Calculated properties

When an O atom (bonded to 2 In and 1 Ga; 3.25 Å from the defect) at an O vacancy (charge +2; the missing O was bonded to 1 In, 2 Ga and 1 Zn; nearest metals In at 2.1 Å, Zn at 2.3 Å, Ga at 2.4 Å, Ga at 2.4 Å and In at 2.8 Å) in a-In–Ga–Zn–O with cation ratio In:Ga:Zn = 1:3:2 is calculated with r²SCAN (remark: not checked against measurements; a learned potential made the glass; without the cell's charged background, about 0.2 eV higher per unit of positive charge; with the core hole its sign may differ), the initial-state O 1s binding-energy shift (relative to its element's mean in the defect-free film) is -0.14 eV and the initial-state O 1s binding-energy shift (relative to the same atom without the defect) is 0.04 eV.

We ran r²SCAN on an O atom (bonded to 4 Zn; 2.77 Å from the defect) at an O vacancy with one H 2.9 Å away (charge -1; as H on metal; the missing O was bonded to 1 Ga and 3 Zn; the metals nearest to the vacant site are Zn at 1.7 Å, Ga at 1.7 Å, Zn at 1.7 Å, Zn at 2.6 Å and Zn at 2.9 Å) in a-In–Ga–Zn–O with cation ratio In:Ga:Zn = 1:3:6 (remark: not checked against measurements; a learned potential made the glass; metals trap two of the electrons, and in HSE06 such forms are almost never as stable as charge +1; without the cell's charged background, about 0.2 eV higher per unit of positive charge; with the core hole its sign may differ) and found that its initial-state O 1s binding-energy shift (relative to its element's mean in the defect-free film) is -0.02 eV and its initial-state O 1s binding-energy shift (relative to the same atom without the defect) is 0.16 eV.

We ran r²SCAN on an O atom (bonded to 3 Ga; 3.07 Å from the defect) at interstitial H (charge -1; as a hydroxyl; nearest metals Ga at 2.4 Å, Ga at 2.6 Å, Ga at 2.7 Å, Ga at 2.7 Å and Ga at 2.8 Å) in amorphous In-Ga oxide (In:Ga = 1:5) (remark: not checked against measurements; a learned potential made the glass; metals trap two of the electrons, and in HSE06 such forms are almost never as stable as charge +1; without the cell's charged background, about 0.2 eV higher per unit of positive charge; with the core hole its sign may differ) and found that its initial-state O 1s binding-energy shift (relative to its element's mean in the defect-free film) is 0.07 eV and its initial-state O 1s binding-energy shift (relative to the same atom without the defect) is -0.12 eV.

We ran r²SCAN on an O atom (bonded to 4 In; 2.92 Å from the defect) at an O vacancy (charge +2; the missing O was bonded to 1 In, 1 Ga and 1 Zn; nearest metals In at 2.3 Å, Zn at 2.7 Å, Zn at 2.7 Å, Ga at 3.2 Å and Ga at 3.4 Å) in a-In–Ga–Zn–O with cation ratio In:Ga:Zn = 4:2:3 (remark: not checked against measurements; a learned potential made the glass; includes a lasting rearrangement of the glass; without the cell's charged background, about 0.2 eV higher per unit of positive charge; with the core hole its sign may differ) and found that its initial-state O 1s binding-energy shift (relative to its element's mean in the defect-free film) is 0.42 eV and its initial-state O 1s binding-energy shift (relative to the same atom without the defect) is 0.09 eV.

We ran r²SCAN on an O atom (bonded to 2 In and 2 Zn; 3.38 Å from the defect) at an O vacancy (charge +2; the missing O was bonded to 4 Zn; nearest metals Zn at 2.0 Å, Zn at 2.1 Å, Zn at 2.3 Å, Zn at 2.5 Å and Zn at 3.5 Å) in amorphous oxide of In and Zn in the atomic ratio 1:2 (remark: not checked against measurements; a learned potential made the glass; includes a lasting rearrangement of the glass; without the cell's charged background, about 0.2 eV higher per unit of positive charge; with the core hole its sign may differ) and found that its initial-state O 1s binding-energy shift (relative to its element's mean in the defect-free film) is 0.42 eV and its initial-state O 1s binding-energy shift (relative to the same atom without the defect) is 0.25 eV.

We ran r²SCAN on an O atom (bonded to 3 Ga; 3.65 Å from the defect) at an O vacancy holding two H (charge +2; as one H on metal and a hydroxyl; the missing O was bonded to 1 In, 1 Ga and 1 Zn; nearest metals Ga at 2.1 Å, Zn at 2.2 Å, In at 2.7 Å, Ga at 2.8 Å and Zn at 3.1 Å) in a-In–Ga–Zn–O with cation ratio In:Ga:Zn = 1:4:1 (remark: not checked against measurements; a learned potential made the glass; without the cell's charged background, about 0.2 eV higher per unit of positive charge; with the core hole its sign may differ) and found that its initial-state O 1s binding-energy shift (relative to its element's mean in the defect-free film) is 0.15 eV and its initial-state O 1s binding-energy shift (relative to the same atom without the defect) is 0.18 eV.

When an O atom (bonded to 1 Ga and 3 Zn; 2.81 Å from the defect) at an O vacancy holding one H (charge -1; as H on metal; the missing O was bonded to 1 Ga and 3 Zn; nearest metals Ga at 1.7 Å, Zn at 1.8 Å, Zn at 2.3 Å, Zn at 2.6 Å and Zn at 3.1 Å) in amorphous oxide of Ga and Zn in the atomic ratio 1:5 is calculated with r²SCAN (remark: not checked against measurements; a learned potential made the glass; it may ionize in a larger cell; metals trap two of the electrons, and in HSE06 such forms are almost never as stable as charge +1; without the cell's charged background, about 0.2 eV higher per unit of positive charge; with the core hole its sign may differ), the initial-state O 1s binding-energy shift (relative to its element's mean in the defect-free film) is 0.44 eV and the initial-state O 1s binding-energy shift (relative to the same atom without the defect) is -0.20 eV.

We ran r²SCAN on an O atom (bonded to 3 In and 1 Zn; 2.74 Å from the defect) at an O vacancy (charge 0; the missing O was bonded to 2 In, 1 Ga and 1 Zn; nearest metals Zn at 1.6 Å, Ga at 1.7 Å, In at 2.4 Å, In at 2.6 Å and In at 3.5 Å) in amorphous In-Ga-Zn oxide (In:Ga:Zn = 2:3:1) (remark: not checked against measurements; a learned potential made the glass; with the core hole its sign may differ) and found that its initial-state O 1s binding-energy shift (relative to its element's mean in the defect-free film) is 0.34 eV and its initial-state O 1s binding-energy shift (relative to the same atom without the defect) is 0.24 eV.

We ran r²SCAN on an O atom (neighbours In at 2.07 Å (which has 6 O), In at 2.16 Å (6 O), In at 2.18 Å (6 O); 2.43 Å from the defect) at an O vacancy holding one H (charge -1; as H on metal; the missing O was bonded to 2 In and 1 Ga; nearest metals Ga at 1.7 Å, In at 1.8 Å, In at 2.2 Å, Ga at 3.1 Å and Ga at 3.4 Å) in a-In–Ga–Zn–O with cation ratio In:Ga:Zn = 3:2:1 (remark: not checked against measurements; a learned potential made the glass; it may ionize in a larger cell; metals trap two of the electrons, and in HSE06 such forms are almost never as stable as charge +1; without the cell's charged background, about 0.2 eV higher per unit of positive charge; with the core hole its sign may differ) and found that its initial-state O 1s binding-energy shift (relative to its element's mean in the defect-free film) is -0.66 eV and its initial-state O 1s binding-energy shift (relative to the same atom without the defect) is -0.64 eV.

When an O atom (bonded to 1 In and 3 Zn; 3.17 Å from the defect) at interstitial H (charge -1; as H on metal; nearest metals Zn at 1.7 Å, Zn at 1.9 Å, In at 2.3 Å, Zn at 2.5 Å and Zn at 3.1 Å) in a-In–Ga–Zn–O with cation ratio In:Ga:Zn = 5:1:6 is calculated with r²SCAN (remark: not checked against measurements; a learned potential made the glass; usually not the lowest form at this charge; includes a lasting rearrangement of the glass; without the cell's charged background, about 0.2 eV higher per unit of positive charge; with the core hole its sign may differ), the initial-state O 1s binding-energy shift (relative to its element's mean in the defect-free film) is 0.02 eV and the initial-state O 1s binding-energy shift (relative to the same atom without the defect) is -0.10 eV.

We ran r²SCAN on an O atom (bonded to 3 In and 1 Ga; 3.12 Å from the defect) at an O vacancy with one H 2.6 Å away (charge -1; as H on metal; the missing O was bonded to 3 In and 1 Zn; the metals nearest to the vacant site are Ga at 1.7 Å, In at 1.7 Å, In at 2.5 Å, In at 2.9 Å and Zn at 3.2 Å) in a-In–Ga–Zn–O with cation ratio In:Ga:Zn = 4:1:1 (remark: not checked against measurements; a learned potential made the glass; metals trap two of the electrons, and in HSE06 such forms are almost never as stable as charge +1; without the cell's charged background, about 0.2 eV higher per unit of positive charge; with the core hole its sign may differ) and found that its initial-state O 1s binding-energy shift (relative to its element's mean in the defect-free film) is 0.19 eV and its initial-state O 1s binding-energy shift (relative to the same atom without the defect) is 0.05 eV.

When an O atom (bonded to 5 Zn; 3.41 Å from the defect) at an O vacancy with one H 2.3 Å away (charge -1; as H on metal; the missing O was bonded to 1 In and 4 Zn; the metals nearest to the vacant site are Zn at 1.5 Å, Zn at 1.7 Å, Zn at 2.0 Å, Zn at 2.4 Å and In at 2.4 Å) in amorphous oxide of In and Zn in the atomic ratio 1:5 is calculated with r²SCAN (remark: not checked against measurements; a learned potential made the glass; it may ionize in a larger cell; metals trap two of the electrons, and in HSE06 such forms are almost never as stable as charge +1; without the cell's charged background, about 0.2 eV higher per unit of positive charge; with the core hole its sign may differ), the initial-state O 1s binding-energy shift (relative to its element's mean in the defect-free film) is -0.77 eV and the initial-state O 1s binding-energy shift (relative to the same atom without the defect) is 0.00 eV.